{"formula": "ferroelectric orthorhombic hafnium dioxide", "case": "Y on the Hf site complexed with Si on the Hf site (Y_Hf–Si_Hf), charge 0, spin 1/2, about C1 symmetry, nucleus: Si with 4 O at 1.67 to 1.71 Å, part of the defect, 2.77 Å from the atom with the most spin", "xc": "HSE06", "remark": "a lower, rearranged state exists; the electron may be partly the host's own", "net unpaired spin inside the atomic Voronoi polyhedron [electrons]": -0.002, "atomic p spin population ρp (PAW sphere) [electrons]": -0.001, "d contribution to the site's PAW-sphere spin magnetisation [electrons]": -0.001}
{"formula": "HfZrO4 (HZO)", "sg": "No. 7", "case": "Y on the Zr site complexed with W on the Hf site (Y_Zr–W_Hf), polar orthorhombic phase, Hf and Zr in alternate (001) planes, charge -1, spin 1, about C1 symmetry, nucleus: Hf with 7 O at 2.05 to 2.24 Å, 3.52 Å from the atom with the most spin", "xc": "HSE06", "net unpaired spin inside the atomic Voronoi polyhedron [electrons]": 0.003, "d contribution to the site's PAW-sphere spin magnetisation [electrons]": 0.002}
{"formula": "4H-silicon carbide", "case": "vanadium on the Si site complexed with F on the C site, 4H polytype, charge +3, spin 1/2, on the quasi-cubic site of C and the quasi-cubic site of Si, about C1 symmetry, nucleus: Si with 4 C at 1.85 to 1.95 Å and 1 V at 2.58 Å, 2.58 Å from the atom with the most spin", "xc": "PBEsol on HSE06 geometries", "net unpaired spin inside the atomic Voronoi polyhedron [electrons]": 0.010}